Computed values

- a-LaAlO$_{3}$, Sb substituting for Al (Sb$_{\mathrm{Al}}$), mean value for the sites sampled: r²SCAN (remark: the same calculation in HSE06 failed its lab check; a learned potential made the glass) trap level E$_{t}$ − E$_{v}$ (+2/+1) 1.95 eV, trap level E$_{t}$ − E$_{v}$ (+1/0) 1.24 eV, trap level E$_{t}$ − E$_{v}$ (0/-1) 3.42 eV, trap level E$_{t}$ − E$_{v}$ (+2/0) 1.60 eV
- a-HfO2-Al2O3-ZrO2 (22 mol% Al2O3 and 15.9 mol% ZrO2, balance HfO2): r2SCAN+rVV10 (remark: a learned potential made the glass; this method failed its lab check; its conductivities tend to be low) Allen–Feldman thermal conductivity κ$_{AF}$ at room temperature 0.867 W m-1 K-1, thermal diffusivity α at room temperature 0.343 mm²/s